Compound & Symmetry & Case & Functional & Remark & Result \\
\hline
an isolated pair of neutral O and Kr atoms & - & lowest electronic state found & scalar-relativistic r2SCAN & - & E(next) − E(lowest) for the electron configurations found at R = 2.6 Å 0.38 eV; E(next) − E(lowest) for the electron configurations found at R = 2.8 Å 0.21 eV \\
ruthenium aluminide & Pm-3m & Pt diffusing by the vacancy mechanism, on Al's site, paired with a vacancy of Al & DFT (r2SCAN) & this method missed its lab check; a lower, disordered structure isn't counted; a structure wasn't relaxed in its final electronic state; an upper bound; the vacancy wasn't relaxed in its final electronic state & Ea for diffusion at constant cv 2.91 eV \\
MoH2(cyclo[CCHCHCHCH])Cp adsorbed on Mo/N-terminated β-Mo2N(001) & - & - & RPBE//rev-vdW-DF2 & the same calculation in rev-vdW-DF2 missed its lab check & formation energy relative to Mo(s), CH4(g) and H2(g) 11.91 eV \\
Si(NH2)F2-NH2 + H3PO4 reaction in water (Si–N bond breaking, silicon nitride cluster model) & - & 3 further explicit waters, etchant at 1 mol/L, associative path & ωB97M-V/SMD//B3LYP-D4 & this method missed its lab check; in ωB97M-V/SMD it lies below a neighboring minimum, so is no barrier from that side & G(TS2) − G(separated reactants) for H transfer at 25 °C 25.4 kJ mol⁻¹; G(TS5) − G(separated reactants) at 25 °C for the step with 2 H transfers -77.6 kJ mol⁻¹ \\
amorphous InGaZnO4 cooled from the melt at 270 K/ps & - & O atom (bonded to 2 Ga and 1 Zn at 1.83 to 2.03 Å), defect-free, quenched sample 8 & LAK on r2SCAN geometries & such values missed their lab check; a learned potential made the glass & C_Q(¹⁷O) 4.01 MHz \\
the reaction Si3H8* → SiH3SiH2* + SiH3* on Si-terminated tetragonal WSi2(112) & - & - & r2SCAN+rVV10//rev-vdW-DF2 & the same calculation in rev-vdW-DF2 missed its lab check & reaction barrier measured from the adsorbed reactant 0.44 eV; saddle-point energy with respect to the gaseous reactant -0.08 eV \\
titanium aluminide & P4/mmm & O diffusing interstitially, in the fastest direction, nearly isotropic, under 1 bar of O2, as if the solution stayed dilute and no compound formed & RPBE + harmonic transition-state theory on rescaled r2SCAN geometries and vibrations & not checked against measurements; run without spin, though r2SCAN would give the crystal moments; a lower path may have been missed; reaching this path from the most stable site may cost more; beyond the dilute limit, so only a formal value & log10 permeability in atoms/(m·s) at 100 °C 42.8; log10 permeability in atoms/(m·s) at 400 °C 31.8; log10 permeability in atoms/(m·s) at 800 °C 26.9 \\
amorphous oxide with a metal composition of In:Ga:Zn = 1:3:6 & - & O atom (bonded to 2 Ga and 1 Zn; 3.00 Å from the defect) at an O vacancy (charge 0; the missing O was bonded to 1 Ga and 3 Zn; nearest metals Zn at 2.1 Å, Zn at 2.1 Å, Zn at 2.5 Å, Ga at 2.6 Å and Ga at 3.1 Å) & HSE06 on r2SCAN geometries & such values missed their lab check; a learned potential made the glass & C_Q(¹⁷O) 5.40 MHz \\
clean AlN(10-10) & - & Si atom (in C3H9Si; bonded to 3 C, and to N of the surface) of the adsorbed product of the step SiMe3(NMe2) → SiMe3* + NMe2*, coverage 1.08 per nm² & HSE06 ΔSCF on r2SCAN+rVV10 geometries & not checked against measurements; the product may have lower forms & EB(Si 2p3/2) − EB(Si 2p3/2, Si bonded to N and 3 C in SiMe3(NMe2) gas) -0.12 eV \\
gaseous Al(EtCp) & - & name: (ethylcyclopentadienyl)aluminium & ωB97M-V without VV10//ωB97X-D3(BJ) & not checked against measurements & α_iso (static, electronic) 17.2 Å3 \\
the aqueous cleavage of the Si-N bond of Si(NHSiH3)2(OH)-NHSiH3 (a cluster model of silicon nitride) by HF with HCl & - & 3 further explicit waters, etchant at 1 mol/L, its parts already together, associative path & LC-ωPBE-D3(BJ)/SMD//B3LYP-D4 & this method missed its lab check & free energy of the pre-reaction complex with respect to the isolated reactants at 25 °C -1.4 kJ mol⁻¹; ΔG‡(TS1) relative to separated reactants (Si–F formation + 2 H transfers, 25 °C) 30.9 kJ mol⁻¹; Gibbs free energy of the first intermediate (adduct) relative to the separated reactants at 25 °C -9.5 kJ mol⁻¹; ΔG of the second intermediate vs. separated reactants (adduct, 25 °C) -32.9 kJ mol⁻¹; relative Gibbs energy of TS3 (Si-N scission, 25 °C, separated reactants = 0) -22.4 kJ mol⁻¹; G(product complex) − G(separated reactants) at 25 °C -58.9 kJ mol⁻¹ \\
clean Mo(110) surface & - & F atom (bonded to 2 Mo of the surface) of the adsorbed product of the step WF5* → WF4* + F* (earlier: WF6 dissociates at its bond to F), coverage 0.89 per nm² & PBEsol ΔSCF on r2SCAN+rVV10 geometries & not checked against measurements; the product may have lower forms & F 1s binding energy shift relative to F bonded to W in gas-phase WF6 (work function of the adsorbate-free surface added) -4.36 eV \\
bare amorphous Al2O3 & - & surface Al atom (bonded to 3 O, and to Cl of the adsorbate; 0.2 Å below the adsorbate-free surface's top heavy atom) beside intact adsorbed HfCl4, coverage 0.90 per nm² & r2SCAN ΔSCF on r2SCAN+rVV10 geometries & its lab check passed, but had no case like this; one small patch, and a learned potential made the glass; its calibration, in a metal, may not carry over; at best metastable, as a reacted form is lower & Al 2p3/2 BE (vs. E_vac of the adsorbate-free surface, one-point calibration to experiment) 80.06 eV \\
clean TiN(100) & - & MoOCl4 adsorbed on a full inhibitor layer of butanal (bound by butanal → C4H7O* + ½ H2; 5.6 per nm²), less one molecule per cell,, 1.78 nm² cell & transition-state theory on rev-vdW-DF2//r2SCAN+rVV10 & not checked against measurements; its electronic state is in doubt; the adsorbed precursor is ionized, so this holds only at about one per cell; with estimated vibrations & activation energy for molecular desorption from the Arrhenius equation at 400 °C 1.17 eV; log10 of the first-order rate constant for molecular desorption in s⁻¹ at 250 °C 5.2; log10 of the first-order rate constant for molecular desorption in s⁻¹ at 400 °C 7.8; log10 of the first-order rate constant for molecular desorption in s⁻¹ at 550 °C 9.4 \\
the gas-phase dissociative ionization e⁻ + ZnEt(OMe) → Zn(OMe) + C2H5⁺ + 2 e⁻ & - & - & CCSD(T)//ωB97X-D3(BJ) & not checked against measurements & thermodynamic energy threshold E_thr at 0 K 11.18 eV \\
CuAu-I ordered In0.5Ga0.5As & - & Sn atom occupying an In lattice site, In and Ga in alternate (001) planes (the real alloy is mostly random), charge +1, atom: As with 2 Ga at 2.52 Å, 1 Sn at 2.62 Å and 1 In at 2.65 Å, 2.6 Å from the defect & PBEsol ΔSCF on r2SCAN geometries & such values missed their lab check; one k-point can split like atoms by about 0.3 eV & As 3d core-level shift relative to the perfect crystal 0.46 eV \\